GGA-PBEsol gives CaLiN [#62] ((001) biaxial strain, ε = +1%) a minimum optical phonon frequency ω_min at the Γ point (imaginary modes negative) of 132.5 cm-1, a mean electronic dielectric constant ε∞ of 5.934 and a directionally averaged long-wavelength refractive index of 2.436.